Simulation summary

formula; system; theory; remark; ⁷³Ge principal hyperfine coupling constant of smallest magnitude [MHz]; ⁷³Ge principal hyperfine coupling constant of intermediate magnitude [MHz]; germanium-73 hyperfine interaction along the principal axis of strongest coupling [MHz]
zinc blende SiGe; vacancy–C defect pair (V_Si–C_Si), an ordered alloy, charge +1, spin 1/2, about Cs symmetry, nucleus: Ge with 1 C at 2.07 Å and 2 Si at 2.47 Å, with the most spin; HSE06 hybrid DFT; "sensitive to the k-mesh; the isotropic part lacks core polarization"; -127; -128; -184